Compound & Case & Theory & Remark & +2/+1 trap level above the GaAs valence band edge [eV] \\
\hline
As vacancy near the interface of Al$_2$O$_3$ on As-terminated GaAs(001) & 3.6 Å into the GaAs from interface 1, the upper As-terminated (001) face of GaAs against Al2O3, at a site bonded to 4 Ga & HISS & one site in one model; one charge is only metastable; includes a wider rearrangement of the stack; the defect moves or rebonds away from this site; the same calculation in HSE06 missed its lab check & -0.25 \\